Calculated properties

LaNiSn (space group Pnma), crystal structure from r²SCAN, cell edges b, c, a in order of increasing length
functional: PBEsol + Boltzmann transport with a constant mean free path
remark: the same calculation in r2SCAN missed its lab check
effective carrier density derived from the magnitude of the averaged Hall coefficient at 295 K: 2.28 ×10²² cm⁻³
295 K Hall mobility per nm of MFP: 1.26 cm²/Vs

B2 MgPd, r2SCAN-optimized geometry
functional: PBEsol + Boltzmann transport with a constant mean free path
remark: the same calculation in r2SCAN missed its lab check; the lattice has imaginary phonons at 295 K in one or more functionals
effective carrier density derived from the magnitude of the averaged Hall coefficient at 295 K: 10.7 ×10²² cm⁻³
295 K Hall mobility per nm of MFP: 0.729 cm²/Vs

La3Ta2N6 (space group I4/mmm), r2SCAN-optimized geometry
functional: PBEsol + Boltzmann transport with a constant mean free path
remark: the same calculation in r2SCAN missed its lab check; so anisotropic that a polycrystal's value can lie far from the mean
effective carrier density derived from the magnitude of the averaged Hall coefficient at 295 K: 0.297 ×10²² cm⁻³
295 K Hall mobility per nm of MFP: 5.89 cm²/Vs

MgNi3B2 (space group P6_422), r2SCAN-optimized geometry
functional: HSE06 + Boltzmann transport with a constant mean free path
remark: the same calculation in r2SCAN missed its lab check; so anisotropic that a polycrystal's value can lie far from the mean
effective carrier density derived from the magnitude of the averaged Hall coefficient at 295 K: 0.479 ×10²² cm⁻³
295 K Hall mobility per nm of MFP: 2.78 cm²/Vs